Compound	Space group	Case	Method	Remark	Result	experimental value
Ta6Ga5	P63/mmc	-	DFT (r2SCAN)	-	formation energy from the elements -0.3 eV/atom	-
fluoborite (Mg3BO3F3)	-	-	diffusion Monte Carlo on cohesion (with LDA's fixed nodes, against r2SCAN)	-	cohesive energy correction ΔE_coh from diffusion quantum Monte Carlo -0.04 eV/atom	-
NiMgAs2O6	No. 1	-	r2SCAN+U	-	computed bandgap energy 3.5 eV	-
ErCoSi	Pnma	-	DFT (r2SCAN)	-	average volume per atom 16 Å³/atom	-
AuLa4Te3	No. 65	-	r2SCAN+rVV10	the magnetic order is undecided	magnetic moment per atom 0.1 μ_B/atom	-
Hg8Cs	No. 139	-	DFT (r2SCAN)	-	average volume per atom 32 Å³/atom	-
Sr3Ir4Pb13	Pm-3n	(110) surface	DFT (r2SCAN)	-	E_surf 0.7 J/m2	-
CaPd7	Fm-3m	-	MS2	-	formation energy from the elements -0.2 eV/atom	-
Mn5Ga2B2	Cmce	-	DFT (r2SCAN)	-	computed bandgap energy 0.0 eV	-
AlIn2AsSe2S	No. 8	-	r2SCAN+rVV10	-	magnetic moment per atom 0.0 μ_B/atom	-
LaAsP4	No. 11	-	AMSET (on r2SCAN's bands)	-	electron mobility in the cell 125.9 cm²/(V s); hole mobility (μh) of the cell's absorber 34.0 cm²/(V s)	-
MoTaO4	No. 65	-	DFT (r2SCAN)	-	largest atomic magnetic moment 1.57 μB; spontaneous magnetization 0.00 T; energy gain of the FM state over the most stable alternative spin configuration -146 meV per magnetic atom	-
ScCrGe2	Pbam	-	DFT (r2SCAN)	-	bulk modulus K 97 GPa	-
CrS	No. 194	(10-12) surface	DFT (r2SCAN)	-	E_surf 0.6 J/m2	-
Al10MgO16	No. 160	element: Al	r2SCAN-L	-	change of ²⁷Al's mean shielding with volume 0.32 ppm per %; largest ²⁷Al shielding span 21 ppm	-
Ga4Co8Fe3Hf	No. 166	-	DFT (r2SCAN)	-	largest atomic magnetic moment 2.98 μB; spontaneous magnetization 1.01 T; absolute value of the spin polarization at EF 28 %; energy gain of the FM state over the most stable alternative spin configuration 12 meV per magnetic atom	-
B4C	No. 8	-	AFQMC on the volume (with the RPA's size correction)	-	bulk modulus K calculated with AFQMC 237.5 GPa; AFQMC equilibrium volume 7.22 Å³/atom; relative change in cell volume on going from DFT to auxiliary-field QMC 0.0 %	B4C (rhombohedral, R-3m): bulk modulus 254 GPa (298 K)
AlKTe2	No. 140	-	DFT (r2SCAN)	-	shear modulus μ 13.9 GPa; tensile modulus 34.2 GPa	-
Sb3O4F	P2/c	-	hybrid DFT (HSE06)	-	computed smallest direct band-gap energy Eg,dir 3.75 eV	-
Ga2FeMn	No. 123	(110) surface	DFT (r2SCAN)	-	E_surf 1.4 J/m2	-
TbCuSO7H3	No. 62	-	r2SCAN+U	-	shear modulus μ 39 GPa; tensile modulus 101 GPa	-
Co2Mg3Tb4	No. 10	-	DFT (r2SCAN)	4f moments left out	magnetic moment per atom 0.0 μ_B/atom	-
Li2NaSb	No. 225	-	r2SCAN+rVV10	-	bulk modulus K 32 GPa	-
BeCd4Te5	No. 44	-	r2SCAN+rVV10	-	formation energy from the elements -0.5 eV/atom	-